Computed values

Formula	Symmetry	Case	Theory	Remark	Result
Be2GeSiP4	I-4	temperature: 600, bands: hse06, doping: 21	Boltzmann transport at a constant relaxation time (r²SCAN's bands fitted to HSE06's, with spin-orbit coupling)	-	thermopower at 600 K for electron doping of 10²¹ cm⁻³ within the constant scattering time approximation -75 uV/K; electron conductivity effective mass at n = 10²¹ cm⁻³ and 600 K 0.62 mₑ; N$_{v}$*K* at 600 K for an electron density of 10²¹ cm⁻³ 3.1; maximum n-type power factor at 600 K (τ = 10 fs) 22.9 μW/(cm K²); n-type PF_max (best axis, 600 K, τ = 10 fs) 28.1 μW/(cm K²); peak σS² along the most favorable axis relative to σS² along the least favorable axis at equal n-type doping (600 K) 1.9
tetragonal CaIr$_{2}$Zn$_{9}$	I4$_{1}$/amd	-	r2SCAN	-	enthalpy of formation -0.3 eV/atom
orthorhombic ZrFeSi (1 0 1) surface	Pnma	-	r2SCAN	-	vacuum work function 3.5 eV
rock-salt ScSb	Fm-3m	-	r²SCAN+rVV10	-	calculated energy gap 0.0 eV
tetragonal Ti$_{2}$Nb$_{3}$	I4/mmm	-	PBEsol	-	V/N 17 Å^3/atom
orthorhombic AuV$_{2}$S$_{4}$	Imm2	-	r2SCAN	-	bulk modulus B$_{0}$ 59 GPa
hexagonal Sc$_{2}$NS	P6$_{3}$/mmc	-	phonons alone in PBEsol, at 300 K	-	electron λ$_{mfp}$(300 K) 7.4 nm
rhombohedral InCrF$_{6}$	R$\bar{3}$	-	HSE06	-	Λ at κ$_{cum}$/κ$_{L}$ = 0.5 (HSE06 phonon BTE, 300 K) 16.4 nm; four-phonon scattering rate normalized to the total rate for heat-carrying phonons at 300 K (BTE at the HSE06 level) 16.7 %
Ca3(PO4)2	R-3m	-	r2SCAN	-	net spin moment 0.0 Bohr magnetons per atom
monoclinic ZrNi$_{3}$Ge$_{2}$	C2/m	-	r2SCAN	-	volumetric mass density 8.25 g cm⁻³; E$_{compound}$ − E$_{competing}$ phases 16 meV atom⁻¹; cohesive energy 5.11 eV/atom; density of states at the Fermi energy 0.51 per eV per atom
rhombohedral Cu$_{5}$Ge (11$\bar{2}$0) surface	R32	-	PBEsol	-	specific surface energy 1.3 J/m²
rhombohedral Y$_{2}$CoRu$_{3}$	R$\bar{3}$m	-	r2SCAN	-	shear modulus μ 36 GPa; modulus of elasticity in tension 102 GPa
monoclinic PbTi$_{3}$O$_{7}$	P2$_{1}$/m	-	HSE06	-	calculated smallest direct band-gap energy E$_{g}$,dir 3.67 eV
monoclinic Rb$_{2}$Ge$_{2}$S$_{5}$	C2/c	-	r²SCANh	without LO-TO splitting	ω$_{max}$(Γ) 480 1/cm
orthorhombic Sr$_{5}$Sn$_{2}$As$_{6}$	Pbam	-	r²SCAN+rVV10	-	calculated energy gap 0.4 eV
orthorhombic ScAsO$_{3}$	Pnma	-	G0W0 from r²SCAN, before the exciton	-	calculated E$_{g}$ (G0W0, no excitonic correction) 4.16 eV
orthorhombic BaMnTe$_{2}$ (1 0 1) surface	Pnma	-	r²SCAN+rVV10	-	ionization potential 4.8 eV
monoclinic NaCaBe$_{2}$(BO$_{3}$)$_{2}$F	Cc	-	r²SCANh	-	optical dielectric constant 2.50; lowest Γ-point optical vibrational wavenumber 66 1/cm; highest zone-centre vibrational frequency including the LO shift 1439 1/cm
tetragonal Ga$_{4}$GeSb$_{2}$Se	I$\bar{4}$2m	-	r2SCAN	-	ε$_{elec}$ from r2SCAN 14.80
tetragonal CuInGeSe$_{4}$	I$\bar{4}$	-	HSE06 with independent particles	-	electronic dielectric constant ε$_{∞}$ (HSE06, IPA) 7.27; HSE06 absorption coefficient at 248 nm 64.96 per μm
monoclinic Gd$_{2}$Mn$_{2}$C$_{3}$	C2/m	-	r2SCAN	the magnetic order is undecided	net spin moment 0.0 Bohr magnetons per atom
tetragonal ordered Hf$_{0.5}$Zr$_{2.5}$Si$_{2}$ (1 2 1) surface	P4/m	-	r2SCAN	-	specific surface energy 2.0 J/m²
monoclinic Fe$_{4}$GeAs$_{3}$	Pm	-	r2SCAN	-	volumetric mass density 7.74 g cm⁻³; E$_{compound}$ − E$_{competing}$ phases 59 meV atom⁻¹; cohesive energy 3.94 eV/atom; density of states at the Fermi energy 0.49 per eV per atom
double perovskite La$_{2}$MgSnO$_{6}$	-	-	r2SCAN	-	bulk modulus B$_{0}$ 148 GPa